With DFT-HSE06, we obtain for Zn-site Sb in IGZO (space group #160) (ordered structure, +1 charge state) (remark: its small supercell probably lowers the symmetry) a distance between Sb and its nearest O neighbour of 2.04 Å, a Sb–O stretching force constant for the nearest O atom of 11.0 eV/Å², a d(Sb–O) for the 2nd closest O atom of 2.12 Å, a bond-stretching force constant between antimony and its 2nd closest oxygen atom of 6.5 eV/Å², a distance between Sb and its 3rd closest O neighbor of 2.12 Å and a Sb–O stretching force constant for the 3rd nearest O atom of 4.3 eV/Å². With transition-state theory on ωB97M-V//r²SCAN+rVV10, we obtain for 3-hexyne adsorbed on methylated amorphous SiO2 (a model of SiOCH), with 2.8 Si-CH3 and 1.4 OH per nm² (1.45 nm² cell) (remark: not checked against measurements; one patch of a glass that a learned potential made; the slab may have a lower form) an Arrhenius Ea for molecular desorption at 250 °C of 0.68 eV, a log10(k_des/s⁻¹) for molecular desorption at 150 °C of 8.5, a log10(k_des/s⁻¹) for molecular desorption at 250 °C of 10.0, a log10(k_des/s⁻¹) for molecular desorption at 350 °C of 11.1 and a log10(k_des/s⁻¹) for molecular desorption at 450 °C of 11.8.